formula & space group & theory & net magnetic moment μ [μB per atom] \\
\hline
Mg2MnIr5B2 & P4/mbm, no. 127 & DFT (r2SCAN) & 0.00 \\
CaCo3P2 & C2/m, no. 12 & DFT (r2SCAN) & 0.40 \\